Calculated properties

tetragonal Ca<sub>2</sub>ScVO<sub>6</sub> in No. 87, +2% biaxial strain in the (001) plane | r2SCAN+rVV10 | calculated direct band gap: 1.848 eV
orthorhombic ordered Sn<sub>0.5</sub>Ge<sub>0.5</sub>O<sub>2</sub> in No. 65, +1% biaxial strain in the (001) plane | rigid-ion Morse (force field) (remark: without LO-TO splitting) | highest phonon wavenumber at q = 0 (without LO–TO splitting): 894 cm-1
trigonal ordered ZnSe<sub>0.5</sub>Te<sub>0.5</sub> in No. 156 | HSE06@PBE | calculated bandgap energy: 1.2 eV [experimental value: ZnSe0.5Te0.5 (alloy, F-43m): band gap = 2.12 eV]
orthorhombic RbVFeF<sub>7</sub> in No. 63 | PBE+U | average volume per atom: 14 Å³/atom